Calculated properties

At the r²SCAN+rVV10 level, the reaction HfCp(NMe2)3 → Hf(C5H5)(NMe2)2* + NMe2* (HfCp(NMe2)3 = (cyclopentadienyl)tris(dimethylamido)hafnium) on hydroxylated monoclinic HfO2(-111), with 2.3 terminal OH and 2.3 bridging OH per nm² (1.31 nm² cell) shows a net Bader charge of the reacting O atom at the TS of -1.32 e and a net Bader charge of the reacting N atom at the TS of -1.22 e.
At the r²SCAN+rVV10 level, the reaction O-[C8H11O2Si]* + MoCl5 → O-MoCl4* + [C8H11O2Si]Cl at a full inhibitor layer of trimethoxy(phenyl)silane (bound by SiPh(OMe)3 + H* → SiC8H11O2* + CH4O; 1.8 per nm²), less one molecule per cell, on OH-terminated amorphous Al₂O₃ (7.2 OH nm⁻²) (1.11 nm² supercell) (remark: an unconfirmed saddle; one patch of a glass that a learned potential made; the slab has a lower form) shows a net Bader charge of the reacting O atom at the TS of -1.20 e, a net Bader charge of the reacting Si atom at the TS of 3.13 e, a net Bader charge of the reacting Mo atom at the TS of 2.22 e and a net Bader charge of the reacting Cl atom at the TS of -0.61 e.